First-principles data

1. amorphous InGaZnO₄ with a low mass density of 4.75 g cm⁻³, Ga atom (bonded to 4 O; 2.59 Å from the defect) at interstitial H (charge -1; as a hydroxyl; nearest metals Ga at 2.6 Å, In at 2.9 Å, In at 3.0 Å, Ga at 3.8 Å and Zn at 3.8 Å): HSE06 on r2SCAN geometries (remark: such values missed their lab check; a learned potential made the glass; metals trap two of the electrons, and in HSE06 such forms are almost never as stable as charge +1) quadrupole coupling C_Q of ⁷¹Ga 6.8 MHz
2. Ga₂O₃ in the amorphous phase, Ga atom (bonded to 4 O; 3.69 Å from the defect) at interstitial H (charge -1; as H on metal; nearest metals Ga at 1.6 Å, Ga at 2.1 Å, Ga at 2.8 Å, Ga at 2.8 Å and Ga at 3.5 Å): r²SCAN (remark: such values missed their lab check; a learned potential made the glass; usually not the lowest form at this charge) quadrupole coupling C_Q of ⁷¹Ga 15.1 MHz, field-gradient asymmetry η 0.60
3. amorphous In-Ga-Zn-O (In:Ga:Zn = 1:2:1), Ga atom (bonded to 5 O; 3.88 Å from the defect) at interstitial H (charge -1; as a hydroxyl; nearest metals Ga at 2.5 Å, Ga at 2.6 Å, Ga at 2.6 Å, In at 2.7 Å and Ga at 3.4 Å): r²SCAN (remark: such values missed their lab check; a learned potential made the glass; metals trap two of the electrons, and in HSE06 such forms are almost never as stable as charge +1; includes a lasting rearrangement of the glass; the sign means little, as η is near 1) quadrupole coupling C_Q of ⁷¹Ga 10.1 MHz, field-gradient asymmetry η 0.99
4. a-InGaO (In:Ga = 1:2), Ga atom (bonded to 6 O; 3.71 Å from the defect) at an O vacancy holding one H (charge -1; as H on metal; the missing O was bonded to 2 In and 1 Ga; nearest metals Ga at 1.5 Å, In at 2.0 Å, In at 2.4 Å, Ga at 3.0 Å and Ga at 3.4 Å): LAK on r2SCAN geometries (remark: such values missed their lab check; a learned potential made the glass; metals trap two of the electrons, and in HSE06 such forms are almost never as stable as charge +1) quadrupole coupling C_Q of ⁷¹Ga -20.1 MHz